formula, space group, case, method, result
layered perovskite potassium tetrafluorozincate, -, "(100) slab, 10.2 Å film", HSE06 hybrid DFT, mean nearest-neighbor separation 2.195 Å; film thickness t from the outermost nuclear positions 8.344 Å; minimum interatomic distance 1.967 Å
Nb₃In, No. 123, "neutral vacancy on the niobium sublattice (14-fold site), 32-atom cell, Nb-rich", PET-MAD-S 1.6 (machine-learned potential), defect formation energy 2.88 eV
Zr₃TiO₈, No. 8, -, rigid-ion Morse (force field), "energy of mixing ΔE_mix (reference states: TiO₂ and ZrO₂, both in space group C2/m) 20.10 meV per atom"
Sr₂RuCuZn₆, No. 12, -, MS-B86bl, N(E) within ~0.4 eV of E_F 0.441 states/eV per atom